Calculated properties

Compound	Case	Functional	Remark	C_Q(¹⁷O) [MHz]	EFG asymmetry parameter η
non-crystalline InGaZnO4	O atom (neighbours Zn at 1.91 Å (which has 4 O), Zn at 2.06 Å (5 O), In at 2.15 Å (5 O), In at 2.35 Å (6 O); 1.79 Å from the defect) at an O vacancy (charge +2; the missing O was bonded to 1 In, 1 Ga and 1 Zn; nearest metals In at 2.1 Å, Ga at 2.3 Å, Zn at 2.4 Å, In at 3.0 Å and In at 3.4 Å)	LAK on r2SCAN geometries	such values missed their lab check; a learned potential made the glass	2.27	0.64